Q: What does PW6B95-D3(BJ)//ωB97X-D3(BJ) give for the gas-phase proton-transfer reaction RhCl(PF3)2 + HCOOH → Rh(HCOO)(PF3)2 + HCl (remark: the same calculation in ωB97M-V missed its lab check on transition metals' reaction enthalpies)?
A: The reaction enthalpy ΔH_r (298 K) is -17.1 kJ mol⁻¹.